Calculated properties

$\mathrm{H_{i}}$-$\mathrm{N_{O}}$ in monoclinic ZrO$_2$ (space group #14) (charge -1, spin 1/2, on the O site with 3 Zr at a mean 2.09 Å, about C1 symmetry, nucleus: Zr with 7 O at 2.03 to 2.30 Å, 3.97 Å from the atom with the most spin) was studied in DFT-HSE06 (remark: not checked against measurements; this charge is never the stable one), where its ⁹¹Zr quadrupole coupling constant C$_Q$ equals -28.5 MHz and its nuclear quadrupole coupling asymmetry η equals 0.56.